Simulation summary

With DFT-HSE06, we obtain for RhCo2 (P4/nmm) a magnetic moment of 1.6 μB per atom.
With DFT-PBEsol, we obtain for Pd$_3$Pt$_2$Fe$_4$ (C2/m) a magnetic moment of 1.5 μB per atom.
Calculations on the (010) face of europium(II) hydride (EuH$_2$) (Pnma) (5.4 Å slab) with DFT-PBEsol yield a magnetic moment of 2.3 μB per atom.
With HSE12, we obtain for an atomically thin sheet of V$_2$MgCl$_6$ (C2/m) (2L) (remark: not the ground state) a magnetic moment of 0.7 μB per atom.